First-principles data

W8Al3Ga [Immm] was studied in r²SCAN, where its highest zone-centre vibration of the computed cell equals 350.6 cm⁻¹ and its energy of mixing from W2Al and W2Ga in the I4/mmm structure equals 0.061 meV/atom. Ga₂SSe₂ [I4₁md, No. 109] was studied in PBEsol, where its highest zone-centre vibration of the computed cell equals 374.8 cm⁻¹ and its hole mass (harmonic mean over directions) equals 0.378 m_e. Within HSE06, perovskite CdTiO₃ [Pnma, No. 62] is found to have a highest zone-centre vibration of the computed cell of 800.6 cm⁻¹. Mg₂CdZnSe₂S₂ [Cm, No. 8] was studied in r²SCAN, where its highest zone-centre vibration of the computed cell equals 341.4 cm⁻¹ and its energy of mixing from Mg2CdZnSe4 and Mg2CdZnS4 in the Cm structure equals 4.917 meV/atom.